{"compound": "1st TS for Si-Ge cleavage with HF2⁻(aq) as the etching species and the Si(OH)2F-GeH3 cluster standing in for SiGe", "system": "3 further explicit waters, etchant at 1 mol/L, associative path; at this point: Si-F forms", "method": "B3LYP-D4/C-PCM", "Si-Ge distance (bond to the leaving group) [Å]": 2.378, "magnitude of the imaginary frequency [cm-1]": 125, "Si-F distance (forming bond) [Å]": 2.349, "angle between the forming bond and the bond to the leaving group [degrees]": 79}
{"compound": "aqueous SiF3-Ge(SiH3)3", "system": "before any attack on the bond shown by the dash", "method": "B3LYP-D4/C-PCM", "Si-Ge distance (bond to the leaving group) [Å]": 2.363}
{"compound": "the first intermediate in the aqueous cleavage of the Si-Ge bond of SiH2-Ge on an edge of a ten-atom cage cut from silicon and capped with H, as on a (100) face, with Si elsewhere (a cluster model of SiGe) by F⁻", "system": "3 further explicit waters, etchant at 1 mol/L, associative path; at this point: adduct", "method": "B3LYP-D4/C-PCM", "Si-Ge distance (bond to the leaving group) [Å]": 2.557, "Si-F distance (new bond) [Å]": 1.884, "angle between the new bond and the bond to the leaving group [degrees]": 174}
{"compound": "intermediate 2 of the F⁻-induced Si-Ge bond cleavage of SiH2(GeH3)-GeH3, a cluster model of SiGe, in water", "system": "2 further explicit waters, etchant at 1 mol/L, associative path; at this point: with the bond broken and a new group on the center", "method": "B3LYP-D4/C-PCM", "Si-Ge distance (bond to the leaving group) [Å]": 4.255, "Si-F distance (new bond) [Å]": 1.670, "angle between the new bond and the bond to the leaving group [degrees]": 96}
{"compound": "earliest intermediate in the cleavage of the Si-Ge bond joining SiH(OH)2 to GeH3 (a SiGe cluster model) by aqueous HF2⁻ accompanied by NH4⁺", "system": "3 further explicit waters, etchant at 1 mol/L, its parts already together, associative path; at this point: adduct", "method": "B3LYP-D4/C-PCM", "Si-Ge distance (bond to the leaving group) [Å]": 2.407, "Si-F distance (new bond) [Å]": 1.795, "angle between the new bond and the bond to the leaving group [degrees]": 90}
{"compound": "the first transition state in the aqueous cleavage of the Si-Ge bond of SiH(GeH3)2-GeH3 (a cluster model of SiGe) by HF2⁻ with NH4⁺", "system": "3 further explicit waters, etchant at 1 mol/L, its parts already together, associative path; at this point: Si-F forms and 2 H transfers", "method": "B3LYP-D4/C-PCM", "Si-Ge distance (bond to the leaving group) [Å]": 2.490, "magnitude of the imaginary frequency [cm-1]": 80, "Si-F distance (forming bond) [Å]": 2.025, "angle between the forming bond and the bond to the leaving group [degrees]": 176}
{"compound": "the first transition state in the aqueous cleavage of the Si-Ge bond of Si(GeH3)3-GeH3 (a cluster model of SiGe) by NH2O⁻", "system": "3 further explicit waters, etchant at 1 mol/L, associative path; at this point: Si-O forms", "method": "B3LYP-D4/C-PCM", "Si-Ge distance (bond to the leaving group) [Å]": 2.385, "magnitude of the imaginary frequency [cm-1]": 76, "Si-O distance (forming bond) [Å]": 2.459, "angle between the forming bond and the bond to the leaving group [degrees]": 80}
{"compound": "third stable intermediate on the aqueous HF2⁻ pathway for Si-Ge bond breaking in SiH2(GeH3)-GeH3 as a cluster model of SiGe", "system": "4 further explicit waters, etchant at 1 mol/L, associative path; at this point: with the bond broken and a new group on the center", "method": "B3LYP-D4/C-PCM", "Si-Ge distance (bond to the leaving group) [Å]": 4.722}
{"compound": "third TS in the Si-Ge bond-breaking reaction between OH⁻(aq) and the SiGe model cluster Si(GeH3)(OH)F-GeH3", "system": "3 further explicit waters, etchant at 1 mol/L, associative path; at this point: H transfer", "method": "B3LYP-D4/C-PCM", "Si-Ge distance (bond to the leaving group) [Å]": 4.155, "magnitude of the imaginary frequency [cm-1]": 1334}